LDA run on body-centered cubic molybdenum, substitutional Mg impurity, 1 in 32 finished: average DOS within approximately ±0.4 eV of the Fermi level = 0.580 states/eV per atom
LDA run on AlNbCo₆ (P4/mmm), neutral missing Al atom, 32-atom cell (remark: doubtful) finished: average DOS within approximately ±0.4 eV of the Fermi level = 1.476 states/eV per atom, degree of spin polarisation around EF = -16.99 %, total spin magnetic moment of the cell = 8.363 μ_B, maximum spin magnetic moment on a single atom = 0.837 μ_B